- cubic NdS (neodymium monosulfide) in Fm-3m, neutral Nd monovacancy (V_Nd), 32-atom cell, S-rich: MACE-MPA-0 (machine-learned potential) defect formation energy -2.32 eV
- tetragonal ZnCu₂Ni in P4/mmm, neutral Cu antisite on the Zn site (Cu_Zn), under -1.6% of biaxial strain in the (001) plane, 32-atom cell, from the pure elements: DFT-PBEsol defect formation energy 0.52 eV